NbSeSH (space group R3m), superlattice, 1/1 stacking by SevenNet-0+D3(BJ) (machine-learned potential) → K_0 70 GPa
Ca2LiCdGa6 (space group P-4m2), 1 + 1 superlattice by GGA-PBEsol → K_0 54 GPa
Ir₂SiGeP₂ (space group Pm), superlattice, 1/1 stacking by PET-OMAD-S (machine-learned potential) → K_0 183 GPa
MgAgAs (space group P4/nmm) by PET-OMAD-S (machine-learned potential) → K_0 73 GPa